DFT results

r2SCAN predicts that the (010) Ca2LaAu3 surface (space group Cmmm, No. 65) (remark: on (010), N next to Ca, H to Au and Ca) has a DFT-r2SCAN reaction barrier for NH3 dissociation from the adsorbed molecular precursor of 0.89 eV, an E_a(NH3(g) dissociative adsorption, r2SCAN) of 0.11 eV, a DFT-r2SCAN energy of side-by-side NH3 dissociation products of -1.32 eV and a r²SCAN transition state energy for dissociative chemisorption of NH3 of 0.105 eV.
r2SCAN gives distrontium silicate (space group Pnma, No. 62) a stabilisation energy of the self-trapped hole relative to the delocalised hole of 0.83 eV, an ε_STH − ε_VBM of 2.16 eV and an energy level above the VBM of a hole self-trapped on O of 2.16 eV.
r2SCAN+rVV10 predicts that rock-salt NaCl has a B_0 of 29 GPa. As measured, it has a bulk modulus of 24 GPa (NaCl structure, 298 K, adiabatic).
the study of doping limits (r2SCAN+rVV10, against HSE06's band edges) predicts that AgMg2InS4 (space group Pmn21, No. 31) has a p-type Fermi-level pinning energy above the valence-band maximum of 1.09 eV and an E_CBM − E_pin for n-type doping of 0.87 eV.